Simulation summary

We ran r²SCAN on Heusler MnCo₂Ge (under uniaxial strain of -0.8% in the [111] direction) and found that its lowest optical phonon at the zone centre (negative if imaginary) is 221.6 cm⁻¹.

When Sr₂Ga₃Ge [Pmm2] is calculated with PET-OMat-S (machine-learned potential), the lowest optical phonon at the zone centre (negative if imaginary) is 39.04 cm⁻¹.

When ordered CdSe₀.₇₅Te₀.₂₅ [Pmm2] is calculated with GGA-PBEsol, the lowest optical phonon at the zone centre (negative if imaginary) is 33.56 cm⁻¹, the mean lattice thermal conductivity at 300 K is 4.740 W/(m K) and the mean lattice thermal conductivity at 300 K with a single isotope of each element is 4.803 W/(m K).

When MgZn2S3 [P31m] is calculated with GGA-PBEsol, the lowest optical phonon at the zone centre (negative if imaginary) is 71.03 cm⁻¹, the mean lattice thermal conductivity at 300 K is 13.43 W/(m K), the lattice thermal conductivity across the c axis at 300 K is 13.49 W/(m K), the lattice thermal conductivity along the c axis at 300 K is 13.29 W/(m K) and the mean lattice thermal conductivity at 300 K with a single isotope of each element is 13.84 W/(m K).

When SrAu₂Si₂ [I4/mmm] is calculated with PET-MAD-S 1.6 (machine-learned potential), the lowest optical phonon at the zone centre (negative if imaginary) is 48.65 cm⁻¹.

We ran GGA-PBEsol on Pd3In2 [I4/mmm] and found that its lowest optical phonon at the zone centre (negative if imaginary) is 87.98 cm⁻¹.

When Ti₄Ni₄In₂BiSb [I4̄] (ε_biax = -1.5% in the (001) plane) is calculated with CHGNet 0.3.0 (machine-learned potential), the lowest optical phonon at the zone centre (negative if imaginary) is 48.42 cm⁻¹.

In experiments on unstrained ZrSiO4 (zircon, I41/amd), the electronic permittivity is 3.84 (above 10^12 Hz) and the refractive index is 1.96 (at 589 nm, average over directions). When zircon (ZrSiO₄) (ε_biax = +4.5% in the (110) plane) is calculated with r2SCAN+D3(BJ), the lowest optical phonon at the zone centre (negative if imaginary) is 157.3 cm⁻¹, the mean electronic relative permittivity is 3.966 and the long-wavelength refractive index (mean over directions) is 1.992.

We ran PET-OMAD-S (machine-learned potential) on ZrFeRhGa [F4̄3m] (pressure: 12 GPa) and found that its lowest optical phonon at the zone centre (negative if imaginary) is 211.7 cm⁻¹.

When Ga₂AlBP₄ [R3m] is calculated with r²SCAN, the lowest optical phonon at the zone centre (negative if imaginary) is 73.22 cm⁻¹, the mean lattice thermal conductivity at 300 K is 19.58 W/(m K), the lattice thermal conductivity across the c axis at 300 K is 21.43 W/(m K) and the mean lattice thermal conductivity at 300 K with a single isotope of each element is 20.00 W/(m K).

When RbAlPH [P6₃mc] ((0001)-plane biaxial strain: +3%, cell clamped out of plane) is calculated with PET-OMAD-S (machine-learned potential), the lowest optical phonon at the zone centre (negative if imaginary) is 57.13 cm⁻¹.

When SnCdS₂ [R3̄m] (cell parameters taken from SnHgS₂) is calculated with MACE-MPA-0 (machine-learned potential), the lowest optical phonon at the zone centre (negative if imaginary) is 27.37 cm⁻¹.